Computed values

At the r2SCAN+U level, a (110)-oriented inverse spinel MgFe2O4 surface (Imma, #74) (terminated by half a plane of Fe over MgFeO4, from the bulk band edges) shows a conduction band minimum below the vacuum level of 3.8 eV.
At the HSE06 hybrid DFT level, a (100)-oriented triclinic NaPTeO5 surface (P-1, #2) (terminated by TeO2 over O, from the bulk band edges) shows a conduction band minimum below the vacuum level of 1.9 eV.
At the HSE06 hybrid DFT level, a (100)-oriented triclinic Ag2Cu(NO3)4 surface (P-1, #2) (terminated by 2 O (out of NO3) over NO, half a plane of O and N, from the bulk band edges) shows a conduction band minimum below the vacuum level of 4.7 eV.
At the r2SCAN+rVV10 level, a (100)-oriented tetragonal In2AlAs3 surface (I-4m2, #119) (terminated by In2AlAs3 over In2AlAs3, from the bulk band edges) shows a conduction band minimum below the vacuum level of 4.4 eV.